First-principles data

| formula | system | theory | remark | result |
|---|---|---|---|---|
| the aqueous half-reaction [Sn(HPO4)(OH)4(H2O)]²⁻ + 2 H⁺ + 2 e⁻ ⇌ [Sn(HPO4)(OH)2]²⁻ + 3 H2O | ligand, in any protonation state: phosphate | r2SCAN-D4/SMD//B3LYP-D4 with no outer waters | the same calculation in ωB97M-V/SMD missed its lab check; the method's mean absolute error on like measurements is 0.26 V | standard reduction potential vs SHE 0.06 V |
| bare Ru(0001) | surface Ru atom (bonded to 9 Ru, and to O of the adsorbate; 0.1 Å above the adsorbate-free surface's top heavy atom; one of 3 alike) beside intact adsorbed RuO4, coverage 0.99 per nm² | r2SCAN+rVV10 | partly dissociated, with a bond stretched by over 18%; at best metastable, as a reacted form is lower | shortest bond length Ru-Ru 2.62 Å; longest bond length Ru-Ru 2.74 Å; bond length Ru-O (to the adsorbate) 2.05 Å |